We ran r2SCAN on Al3BP3As (Pmm2, No. 25) (remark: doubtful) and found that its directionally averaged hole effective mass (harmonic mean) is 0.323 m_0. We ran r2SCAN on CdAlAsS (R3m, No. 160) and found that its directionally averaged hole effective mass (harmonic mean) is 0.291 m_0, its G_Hill is 29.91 GPa, its VRH-averaged elastic modulus E is 78.29 GPa, its c11 is 113.2 GPa and its c12 is 45.27 GPa. When Mg2ZnCd3Se2Te4 (C2) is calculated with r2SCAN, the directionally averaged hole effective mass (harmonic mean) is 0.323 m_0, the maximum zone-centre vibrational frequency of the computational cell is 271.8 cm-1 and the ΔE_mix vs. Imm2 MgZn2SeTe2 and Imm2 MgCd2SeTe2 is 1.538 meV per atom. We ran LDA on Al4CSO3 (Cmc21) (remark: doubtful) and found that its directionally averaged hole effective mass (harmonic mean) is 2.617 m_0.